Simulation summary

Within LDA, a neutral Ge vacancy in KLaGeS4 [P21] (28-atom cell, from the pure elements) (remark: doubtful: it includes the strain energy of another functional's geometry) is found to have a formation enthalpy of 3.6 eV.
A neutral In vacancy in Au5 Ca4 In1 [P4/mmm, #123] (40-atom cell, from the pure elements) was studied in r²SCAN, where its formation enthalpy equals 0.6 eV.
A neutral Ca vacancy (14-fold site) in Ca5InGa2 [Fmmm] (32-atom cell, from the pure elements) was studied in r²SCAN, where its formation enthalpy equals 1.4 eV.
Within PET-OMAD-S (machine-learned potential), neutral interstitial H in Cd1 Pb3 S1 Se3 [P1, #1] (32-atom cell, from the pure elements) is found to have a formation enthalpy of 0.6 eV.
A neutral C vacancy (2-fold site) in C4 Ca1 O4 [I41/amd, #141] (36-atom cell, from the pure elements) was studied in r²SCAN, where its formation enthalpy equals 1.4 eV.
A neutral Mg vacancy (site 1 of 2) in Cd2 Mg1 Te3 [P3m1, #156] (36-atom cell, from the pure elements) was studied in MS1 (remark: doubtful: it includes the strain energy of another functional's geometry), where its formation enthalpy equals 4.1 eV.
A neutral Li vacancy (site 1 of 2) in Li2 Sc1 Se4 Y1 [P2/m, #10] (32-atom cell, from the pure elements) was studied in LDA (remark: doubtful: it includes the strain energy of another functional's geometry), where its formation enthalpy equals 2.9 eV.
Within LDA, a neutral O vacancy (next to 4 La) in La6 O12 Zr1 [R-3, #148] (38-atom cell, from the pure elements) (remark: doubtful: it includes the strain energy of another functional's geometry) is found to have a formation enthalpy of 0.1 eV.
A neutral Fe vacancy (site 2 of 2) in Co5 Fe3 [R-3m, #166] (32-atom cell, Fe-rich) was studied in r²SCAN, where its formation enthalpy equals 2.1 eV.
Neutral interstitial Cu in Be1 Hg1 Te4 Zn2 [I-4, #82] (32-atom cell, from the pure elements) was studied in r2SCAN+D4, where its formation enthalpy equals 2.2 eV.
The neutral Bi self-interstitial in Bi1 Ga1 Ge2 Te5 [R3m, #160] (36-atom cell, from the pure elements) was studied in vdW-DF-cx (remark: doubtful: it includes the strain energy of another functional's geometry), where its formation enthalpy equals 0.2 eV.
Within HSE06, neutral interstitial B in Mg2 Sc1 Zn9 [C2/m, #12] (36-atom cell, from the pure elements) (remark: doubtful: it includes the strain energy of another functional's geometry) is found to have a formation enthalpy of 2.5 eV.
Neutral antisite Pd on the Cu sublattice in Au2 Cu1 Pd5 [Pbam, #55] (32-atom cell, from the pure elements) was studied in PBEsol, where its formation enthalpy equals 0.2 eV.
Neutral interstitial H in Al1 As2 Ga3 Sb2 [P1, #1] (32-atom cell, from the pure elements) was studied in LDA (remark: doubtful: it includes the strain energy of another functional's geometry), where its formation enthalpy equals 0.9 eV.
A neutral W vacancy (next to 6 Se) in Se2 Te4 W3 [P-6m2, #187] (36-atom cell, from the pure elements) was studied in PBEsol (remark: doubtful: it includes the strain energy of another functional's geometry), where its formation enthalpy equals 4.4 eV.
Within SevenNet-l3i5 (machine-learned potential), a neutral Rh vacancy (site 1 of 3) in Cu1 La2 Rh4 Sn3 [P-4m2, #115] (30-atom cell, from the pure elements) (remark: doubtful: it relaxed to a cell whose proportions differ from the given one's by over 8%) is found to have a formation enthalpy of 1.2 eV.